Task: estimate the r2SCAN result for W2Mo9MnC6 in #8.
Answer: highest magnetic moment on any atom 3.05 Bohr magnetons, magnetic polarization J 0.00 T, absolute value of the spin polarization at E$_{F}$ 0.00 % and magnetic energy difference ΔE = E$_{other}$ − E$_{FM}$ (lowest-energy other order) -6 meV per magnetic atom

Task: estimate the r2SCAN result for hexagonal ThFe$_{3}$Ni$_{2}$ in P6/mmm.
Answer: E$_{f}$ -0.11 eV atom⁻¹

Q: What does r2SCAN+rVV10 give for monoclinic La$_{3}$MoAs$_{5}$ in P2$_{1}$/m (remark: the magnetic order is undecided)?
A: The magnetic moment per atom is 0.00 Bohr magnetons per atom.

Q: What does r2SCAN+rVV10 give for MnNi2 in Immm?
A: The volume per atom is 11.2 Å³/atom.

Task: estimate the r2SCAN+U result for tetragonal Ba$_{8}$Y$_{4}$CuW$_{3}$O$_{24}$ in I4/mmm.
Answer: highest magnetic moment on any atom 0.71 Bohr magnetons, magnetic polarization J 0.00 T and magnetic energy difference ΔE = E$_{other}$ − E$_{FM}$ (lowest-energy other order) -8 meV per magnetic atom

Q: What does r2SCAN+rVV10 give for triclinic Sc$_{3}$AsO$_{6}$ in P$\bar{1}$?
A: The density ρ is 3.79 g/cm³, the energy above the convex hull of competing phases is 41 meV atom⁻¹ and the cohesive energy is 6.50 eV atom⁻¹.

Q: What does r2SCAN give for tetragonal BeHgGe$_{2}$As$_{4}$ in I$\bar{4}$2m?
A: The density ρ is 6.08 g/cm³, the energy above the convex hull of competing phases is 67 meV atom⁻¹, the cohesive energy is 3.02 eV atom⁻¹ and the D(E$_{F}$) is 0.03 per eV per atom.

Task: estimate the the learned potential PET-MAD, at its own relaxed structure and not DFT's result for monoclinic BaAuInO$_{4}$ in P2$_{1}$/c.
Answer: volume after relaxation with a machine learning potential 15.55 Å³/atom, ML-potential energy of formation for structures optimised with the same potential -1.638 eV atom⁻¹ and MLIP energy above competing phases (MLIP-relaxed structures) 63 meV atom⁻¹

Task: estimate the r2SCAN result for hexagonal LaFeSi in P$\bar{6}$m2.
Answer: E$_{f}$ -0.36 eV atom⁻¹

Task: estimate the r2SCAN+rVV10 result for Ru2P2Se in Cmc21.
Answer: volume per atom 15.6 Å³/atom

Q: What does r2SCAN give for the (116) facet of tetragonal AcFeNiGe$_{2}$ in I$\bar{4}$m2?
A: The surface energy γ is 1.13 J/m^2.

Task: estimate the r2SCAN result for the (001) facet of tetragonal Zr$_{2}$Ta$_{8}$Mn$_{9}$ in I4/mmm.
Answer: WF 4.15 eV